Calculated properties

When BaLa2ZnTe5 (space group I4/mcm) is calculated with r²SCANh, the calculated direct band gap is 1.00 eV, the D_calc is 6.16 g/cm³ and the energy above the convex hull of competing phases is 47 meV atom⁻¹.